{"compound": "V_O in a-InGaZnO4 (cooling rate 3 K/ps)", "system": "168-atom model no. 5", "method": "r²SCAN", "remark": "a learned potential made the glass; not checked against measurements", "average relative energy across all O sites, each only locally relaxed, with the most stable configuration found as zero, charge +2 [eV]": 1.76, "standard deviation of the energy over all O sites at charge +2, each only locally relaxed [eV]": 0.84}